Calculated properties

zircon-type ScVO4 in I41/amd, Ca substituting for V, 1 in 8
functional: r²SCAN
remark: doubtful: the cell isn't fully relaxed
net spin moment of the cell: 3 μB
largest spin moment on one atom: 0.822 μB

WMo3SSe7 in P3m1, bismuth replacing molybdenum (site 1 of 3), 1 in 12
functional: N12
remark: doubtful: the moment doesn't fit the electron count, so bands are partly filled on this k-mesh
net spin moment of the cell: 1.126 μB
largest spin moment on one atom: 0.114 μB

Sr2SiS4 in P2_1/m, iodine replacing sulfur (site 2 of 3), 1 in 16
functional: GGA-PBEsol
net spin moment of the cell: 1 μB
largest spin moment on one atom: 0.201 μB

YInO3 in P63cm, Ru substituting for In, 1 in 6
functional: TASK
net spin moment of the cell: 3 μB
largest spin moment on one atom: 2.410 μB

ScInN2 in P-4m2, C substituting for N, 1 in 16
functional: GGA-PBEsol
net spin moment of the cell: 1 μB
largest spin moment on one atom: 0.534 μB

BaTiO3 in Amm2, Cs substituting for Ba, 1 in 8
functional: revPBE0
remark: doubtful
net spin moment of the cell: 1 μB

Ba4Ta2O9 in P63/m, Sn substituting for Ta, 1 in 4
functional: r²SCAN
net spin moment of the cell: 1 μB
largest spin moment on one atom: 0.187 μB

Y2Fe3Al in R-3m, neutral iron-on-aluminum antisite defect, 24-atom cell
functional: HSE12
remark: doubtful
net spin moment of the cell: 33.31 μB

LiSrBO3 in P2_1/c, potassium replacing strontium, 1 in 4
functional: r²SCAN
net spin moment of the cell: 1 μB
largest spin moment on one atom: 0.130 μB

CsNaTiO3 in Cmcm, vanadium replacing titanium, 1 in 8
functional: GGA-PBEsol
net spin moment of the cell: 1 μB
largest spin moment on one atom: 0.709 μB

θ-Al2O3 in C2/m, lead replacing aluminum (6-fold site), 1 in 12
functional: r²SCAN
net spin moment of the cell: 1 μB
largest spin moment on one atom: 0.289 μB

EuCuSb in P6_3/mmc, neutral antimony-on-copper antisite defect, 24-atom cell
functional: r²SCAN
net spin moment of the cell: 56.13 μB
largest spin moment on one atom: 6.929 μB